Q: What does r²SCAN+rVV10 on rescaled rev-vdW-DF2 geometries give for substitutional F at a site 4.0 Å below the Rh(110) surface (remark: the same calculation in rev-vdW-DF2 missed its lab check on pure metals)?
A: The substitution energy of F for Rh (F referenced to gas-phase HF minus ½ H₂, Rh to solid Rh) is 3.48 eV and the impurity segregation energy, E(this site) − E(same site type 5.2 Å deep) is 0.04 eV.

Task: estimate the rev-vdW-DF2//r²SCAN+rVV10 result for bis(ethylcyclopentadienyl)ruthenium adsorbed on a full inhibitor layer of aniline (bound by aniline → C6H6N* + ½ H2; 2.0 per nm²), less one molecule per cell, on Co (0001), bare (slab cell with a surface area of 1.47 nm²) (remark: not checked against measurements).
Answer: non-dissociative adsorption energy (negative if bound) -0.87 eV

Q: What does G0W0@r²SCAN + r²SCAN+rVV10 relaxation energies give for B on Zn's site in ZnTe (F-43m) (remark: spin-orbit coupling matters here, and is left out; not converged with the cell's size; not checked against measurements)?
A: The E(+1/-1) - E_VBM is 1.90 eV.

Q: What does r2SCAN meta-GGA give for a pair made of a F-for-O substitution and a B-for-Si substitution in zircon-type HfSiO₄ (charge 0, Cs symmetry, atom: the defect's F, with 2 Hf, 1 B and 2 O as neighbours)?
A: The Einstein wavenumber ν̃_E in the stiffest direction with the remaining atoms held fixed is 468 1/cm, the Einstein wavenumber along the intermediate principal axis (all other atoms fixed) is 350 1/cm and the lowest vibrational wavenumber from the single-atom partial Hessian (all other atoms frozen) is 198 1/cm.

Q: What does PBEsol (partly with r²SCAN force constants) + T-matrix and Boltzmann transport give for Ir at a substitutional site in Si (q = +1, no scattering by free electrons or holes) (remark: the same calculation in r2SCAN missed its lab check on dopants that give free carriers; from a small supercell, whose images affect the defect strongly)?
A: The lattice heat conductivity for 1 × 10¹⁷ defects per cubic centimetre at 300 K is 130 W/mK, the κ_L at 300 K with 1 × 10¹⁸ defects/cm³ is 122 W/mK, the lattice thermal conductivity at 300 K for a defect concentration of 1 × 10¹⁹ cm⁻³ is 95.8 W/mK and the 300 K lattice thermal conductivity at a defect density of 1E20 cm-3 is 49.0 W/mK.

Q: What does transition-state theory on HSE06-D3(BJ)//r²SCAN+rVV10 give for the reaction OH* + ethanedithiol → C2H5S2* + H2O (ethanedithiol = 1,2-ethanedithiol) on amorphous SiO₂ film surface with an areal OH density of 4.1/nm² (1.45 nm² periodic slab, gas held at 10 Pa) (remark: r2SCAN+rVV10 missed its lab check on sticking probabilities; one patch of a glass that a learned potential made; the slab has a lower form)?
A: The k_B T² d ln k/dT for the reaction from the adsorbed state at 250 °C is 1.67 eV, the log10 of the first-order rate constant for reaction of the adsorbed species, in s⁻¹, at 250 °C is -5.7, the decadic logarithm of the reverse reaction rate constant, k in s⁻¹, at 250 °C is 1.6 and the log10 γ (γ = reaction probability per collision) at 250 °C is -13.5.

Q: What does r2SCAN meta-GGA give for the N self-interstitial in GaN (gallium nitride) (total magnetic moment 1 μB for q = +2 and 2 μB for q = +1) (remark: one charge would lose its carrier to a band; such energies were too low in their lab check)?
A: The vertical emission energy for recombination of a conduction band electron with the defect in charge state +2 is 1.66 eV and the E_abs for hole photoemission to the valence band from q = +2 (vertical) is 0.71 eV.

Q: What does B3LYP-D4/C-PCM give for the intermediate species in Si–O bond rupture through attack of H₂PO₄⁻ on Si(OSiH₃)₂(OH)-OSiH₃ (a molecular model of SiO₂) in aqueous medium (3 further explicit waters, etchant at 1 mol/L, associative path; at this point: adduct)?
A: The length of the Si–O bond to the leaving group is 1.665 Å.

Task: estimate the LAK on r²SCAN geometries result for hexagonal GaN (P63mc) in which Mg substitutes for 1.39% of the Ga (dopant concentration 6.1×10²⁰ cm⁻³) (periodic neutral impurities, r2SCAN lattice of the undoped host, spin-orbit coupling neglected) (remark: not checked against measurements).
Answer: host-core-aligned shift of the valence band maximum (VBM) with doping 0.045 eV, spectral weight retained by the valence band edge 92 %, projection of the VBM state onto Mg 0.3 %, CBM shift upon doping, with host-core alignment 0.050 eV, fraction of spectral weight preserved at the conduction band edge 99 % and Mg contribution to the conduction band minimum 0.1 %

Task: estimate the harmonic transition-state theory on RPBE//rev-vdW-DF2 result for the surface reaction SiHF* → SiF* + H* on the Si-terminated IrSi(011) surface (axes b < a < c).
Answer: log10 k_fwd (s⁻¹) at 200 °C 7.9, log10 k_fwd (s⁻¹) at 300 °C 8.7, log10 k_fwd (s⁻¹) at 400 °C 9.3 and log10 of the reverse reaction rate per site in s⁻¹ at unit coverages and 300 °C 8.3

Task: estimate the r²SCAN+rVV10//rev-vdW-DF2 result for the elementary step Al(N(CH₃)₂)3* + RuCl₄* → Al(N(CH₃)₂)3Cl* + RuCl₃* over RuAl(100) with Al termination (remark: the same calculation in rev-vdW-DF2 missed its lab check; the barrier may be too low, as DFT didn't follow the whole path; a lower minimum lies just before the saddle; only an estimate, as no saddle converged).
Answer: E_TS − E_IS, with the reactants adsorbed separately as the initial state 0.54 eV

Task: estimate the r²SCAN+rVV10 result for a silicon dangling bond with three oxygen back bonds near the interface between SiO₂ and Si(001) (model 2) (2.6 Å into the amorphous SiO2 from interface 1, total charge 0, reaction: Si• + H2 → Si-H + H) (remark: one path at one site in one model; the products have a lower arrangement; the same calculation in HSE06 missed its lab check).
Answer: final-state energy relative to the isolated neutral dangling bond and gas-phase H₂ 0.34 eV

Task: estimate the r2SCAN meta-GGA result for wurtzite AlN co-doped with Zn (4.17% of cation sites) and V (2.08% of cation sites) (zero stress, single Al₄₅Zn₂VN₄₈ SQS, homogeneous polarization switching via the nonpolar h-BN-like phase) (remark: not checked against measurements).
Answer: ΔE_sw (switching barrier) 222.8 meV per formula unit, reaction energy of polarization switching, E_final − E_initial, without dopant rearrangement 1.3 meV per formula unit and ferroelectric polarization P_s along c, half of the total reversal 2P_s 134.1 μC/cm2

Q: What does optB88-vdW//rev-vdW-DF2 give for the decomposition of adsorbed MoO((CH₃)₃CN) to adsorbed Mo((CH₃)₃CN) and adsorbed O on Mo(321) (remark: the same calculation in rev-vdW-DF2 missed its lab check)?
A: The transition-state energy relative to the adsorbed reactant is 0.87 eV.

Q: What does r2SCAN meta-GGA give for wurtzite Al0.67Sc0.33N with Y on 8.33% of the cation sites ((0001) film at +1% biaxial strain, one quasi-random Al28Sc16Y4N48 cell) (remark: the same calculation in r2SCAN+rVV10 missed its lab check)?
A: The piezoelectric coupling coefficient k_t^2 is 25.8 %.

Task: estimate the GGA-PBEsol result for a Li-for-C substitution in 4H-SiC (4H, Li_C(k), q = -1, Li atom relaxed off-site, akin to an Li_i–vacancy complex) (remark: from a small supercell, whose images affect the defect strongly).
Answer: minimum lithium–carbon separation within the combined coordination environment of Li and its starting site 1.99 Å, Li–C stretching force constant for the nearest C among the neighbors of Li and of its initial site 3.0 eV/Å², interatomic distance from Li to each of its 2nd to 3rd nearest C among the neighbours of Li and of its original site 2.03 Å, k_stretch(Li–C) for the 2nd–3rd nearest C neighbouring Li or its starting site 2.2 eV/Å², lithium–silicon separation (2 closest Si atoms neighbouring Li or its initial position) 2.17 Å and longitudinal force constant between Li and each of the 2 nearest Si atoms neighboring it or its starting site 6.0 eV/Å²

Task: estimate the PBE0-D3(BJ)//ωB97X-D3(BJ) result for the gas-phase dissociative electron attachment e⁻ + MePO3H2 → CH3PO2OH + H⁻ (parent molecule: methylphosphonic acid) (remark: not checked against measurements).
Answer: 0 K thermochemical limit for the reaction 4.01 eV

Q: What does r²SCAN+rVV10 give for Cu_3 supported on the 0.5 ML (2×1) phase of O chemisorbed in the threefold hollows of W(110) (lowest-energy non-flat-lying structure)?
A: The d_min(Cu-Cu) in the cluster is 2.32 Å, the closest contact with a surface W atom is 2.55 Å, the cluster net charge from Bader analysis is -0.09 e, the cluster net spin magnetic moment from Hirshfeld analysis is 0.0 Bohr magnetons and the binding energy of the cluster to the surface, relative to the free cluster in the same frozen geometry (positive if bound) is 5.42 eV.

Q: What does r²SCAN-D4//ωB97X-D3(BJ) give for gas-phase dissociative attachment (e + V(NH₂)₃ → NH₂⁻ + V(NH₂)₂) (remark: not checked against measurements)?
A: The 0 K thermochemical limit for the reaction is 2.88 eV.

Task: estimate the HSE06 + a hydrogenic model with r²SCAN's band mass result for interstitial B in Ta3N5 (Cmcm) (remark: a lower state may be missing; this method missed its lab check).
Answer: E(+3/+2) - E_VBM 2.24 eV, E_CBM - E(+3/+2) 0.03 eV, E(+2/+1) - E_VBM 2.26 eV, E_CBM - E(+2/+1) 0.01 eV, E(+1/0) - E_VBM 2.27 eV and E_CBM - E(+1/0) 0.00 eV

Task: estimate the r²SCAN+rVV10//rev-vdW-DF2 result for cyclic C(C(C)(CH₃))CCC(C)CHCH adsorbed on Ru(0001) (remark: the same calculation in rev-vdW-DF2 missed its lab check).
Answer: formation energy referenced to gas-phase CH₄ and H₂ 11.80 eV

Q: What does rev-vdW-DF2 on r²SCAN+rVV10 geometries give for the reaction Mg-O + HF → Mg-F + H-O of one molecule with one Mg-O bond in glassy MgSiO₃ (at one 2.02 Å bond picked for a low product, with the attacked Mg bonded to 5 O, and the leaving O to 1 Si and 2 Mg at angles of 91° and 137° to the bond) (remark: barely checked against measurements; a learned potential made the glass; other bonds change too; probably about 0.2 eV too low, to judge by coupled cluster on molecules; the search is unsure in glasses with a metal; a higher saddle may lie on the way)?
A: The ΔE‡ relative to the molecule's lowest minimum beside the bond is 0.95 eV.

Q: What does scalar-relativistic r²SCAN give for an isolated neutral Br–Hf atom pair (lowest-lying electronic state obtained)?
A: The E(HOMO) at a distance of 1.4 Å is -3.77 eV, the E(HOMO) at a distance of 1.5 Å is -3.42 eV, the E(HOMO) at a distance of 1.6 Å is -3.28 eV, the E(HOMO) at a distance of 1.8 Å is -3.33 eV, the E(HOMO) at a distance of 2 Å is -3.62 eV and the E(HOMO) at a distance of 2.2 Å is -4.00 eV.

Q: What does B2GP-PLYP-D3(BJ)//ωB97X-D3(BJ) give for the gas-phase dissociative ionization e⁻ + Zn(OMe) → Zn⁺ + OCH3 + 2 e⁻ (remark: not checked against measurements)?
A: The 0 K thermochemical limit for the reaction is 10.48 eV.

Task: estimate the scalar-relativistic r²SCAN result for an isolated neutral Br–Pb atom pair (spin-polarized (unrestricted), lowest state found).
Answer: 2M_S at R = 0.35 Å 1, 2M_S at R = 0.4 Å 3, 2M_S at R = 0.45 Å 3, 2M_S at R = 0.5 Å 3, 2M_S at R = 0.6 Å 3 and 2M_S at R = 0.7 Å 3

Task: estimate the r²SCAN+rVV10 result for a freestanding 2H-phase WS₂ monolayer with one S atom replaced by Cl under 2% in-plane biaxial tension (remark: depends on the cell's size; a carrier spreads over the cell; such values missed their lab check).
Answer: E(+1/0) - E_VBM 1.01 eV, E_CBM - E(+1/0) 0.46 eV and (+1/0) charge transition level relative to the vacuum level -4.81 eV

Task: estimate the ωB97M-V//ωB97X-D3(BJ) result for the gas-phase reaction HfI4 + SiCl(OSiH3)3 → HfClI3 + SiI(OSiH3)3 (second reactant: a molecular model of a chloride; surface modeled: silica) (remark: not checked against measurements; another of the model's groups binds in the highest saddle, which may lie too low).
Answer: Δ‡H at 298 K (singlet PES, referenced to separated reactants) 52.1 kJ/mol

Task: estimate the ωB97X-D3(BJ) result for the gas-phase protolysis MoOF4 + HI → MoOF3I + HF.
Answer: newly formed Mo–I bond distance in product 1 2.60 Å, MBO of the newly formed Mo–I bond in product 1 1.21, q_Hirshfeld(Mo) in product 1 0.98 e, r(H–F) for the bond formed in the second product 0.93 Å and H-F Mayer BO (bond formed, product 2) 0.97

Q: What does r²SCAN-D4//ωB97X-D3(BJ) give for the gas-phase dissociative ionization e⁻ + PtMe3(OH) → PtMe2(OH)⁺ + CH3 + 2 e⁻ (remark: not checked against measurements)?
A: The 0 K thermochemical limit for the reaction is 9.70 eV.

Task: estimate the ωB97X-D3(BJ) result for the transition state for the gas-phase ligand-exchange reaction WCl₅ + SiH₂Cl₂ → WHCl₄ + SiHCl₃ (S = 1/2 pathway).
Answer: absolute value of the imaginary frequency 92 1/cm, r_W–Si (extra reactant–reactant bond) 3.14 Å, W-Si Mayer bond order (extra bond between the reactants) 0.15, Hirshfeld partial charge summed over the first reactant's atoms 0.03 e and α minus β electron population on the first reactant's atoms 1.00

Task: estimate the GGA-PBEsol result for layered hexagonal phase of Al₀.₇₅Sc₀.₂₅N with a boron cation fraction of 8.33%, constrained to stay flat (zero external stress, random alloy modelled by one Al₃₂Sc₁₂B₄N₄₈ SQS) (remark: not checked against measurements).
Answer: unit-cell edge length a 3.356 Å and lattice constant c 4.323 Å

Q: What does HSE06//r²SCAN+rVV10 give for chlorine-modified α-Al₂O₃(0001) (5.1 O/nm² of the bare surface replaced, each by 2 Cl) (A = 1.37 nm² per surface cell) (remark: a rebuilt layer, which a real surface needn't reach)?
A: The ΔE_vac vs. the unmodified surface (referenced to the potential deep in the slab) is 3.33 eV.